DFT results

r²SCAN+rVV10 predicts that wurtzite-derived MoN4Zn3 has a heat of formation of -0.39 eV/atom. DFT (r2SCAN) gives CsHg2 [Imma, #74] a heat of formation of -0.29 eV/atom. DFT (r2SCAN) predicts that BGa2LaRu2 [P4/mmm, #123] has a heat of formation of -0.68 eV/atom. DFT (r2SCAN) predicts that BiCuSe3Sr [P2_1/m, #11] has a heat of formation of -0.99 eV/atom. DFT (LDA) predicts that hafnium tungstate [P-3m1, #164] (remark: doubtful: it relaxed to a cell whose proportions differ from the given one's by over 8%) has a heat of formation of -2.74 eV/atom. MACE-MPA-0 (machine-learned potential) predicts that Cu4P3Rb [R-3m, #166] has a heat of formation of -0.11 eV/atom. r²SCAN+D3(BJ) gives Ca4S7SeSi2 [Pm, #6] (remark: doubtful: it includes the strain energy of another functional's geometry) a heat of formation of -1.78 eV/atom. r²SCAN+D3(BJ) gives O7Si2SrTi [Cmcm, #63] a heat of formation of -3.25 eV/atom. hybrid DFT (HSE06) predicts that Ta4N3 [I4/mmm] has a heat of formation of -1.03 eV/atom. DFT (r2SCAN) predicts that Sn5S2SeTe2 [C2/m] has a heat of formation of -0.33 eV/atom. DFT (PBEsol) predicts that ordered CdSe0.4Te0.6 [I-4m2, #119] has a heat of formation of -0.44 eV/atom. DFT (r2SCAN) predicts that H2Sr2Te [I4/mmm, #139] has a heat of formation of -1.21 eV/atom. hybrid DFT (HSE06) gives ordered CdS0.5Te0.5 [I4_1/amd, #141] a heat of formation of -0.47 eV/atom. OFR2 gives Au2MgSiTe4 [I-42m, #121] a heat of formation of -0.21 eV/atom. hybrid DFT (HSE06) predicts that Al2La2S3Se [Cm, #8] has a heat of formation of -1.63 eV/atom. SOGGA predicts that ordered Al0.75In0.25Se [Pm-3m, #221] has a heat of formation of -0.37 eV/atom. SCAN predicts that KS2Tl [P-6m2, #187] (remark: doubtful: it includes the strain energy of another functional's geometry) has a heat of formation of -0.71 eV/atom. DFT (LDA) gives AsF5Rb2 [I4mm, #107] a heat of formation of -2.68 eV/atom. PET-OMat-S (machine-learned potential) gives AgBaCu [P-6m2, #187] a heat of formation of -0.15 eV/atom. BEEF-vdW gives Ba2CoSn [R3m] a heat of formation of -0.15 eV/atom. hybrid DFT (HSE06) predicts that CN3Nb2Ta2 [Pmm2, #25] (remark: doubtful: it includes the strain energy of another functional's geometry) has a heat of formation of -1.04 eV/atom. DFT (PBEsol) predicts that HfRu3Sc2Si3 [Amm2, #38] has a heat of formation of -0.97 eV/atom. hybrid DFT (HSE06) predicts that Ca2O3Zn [Pnma, #62] has a heat of formation of -2.45 eV/atom. vdW-DF-C09 predicts that NbRu6Si4W [I4/mmm, #139] (remark: doubtful: it includes the strain energy of another functional's geometry) has a heat of formation of -0.50 eV/atom.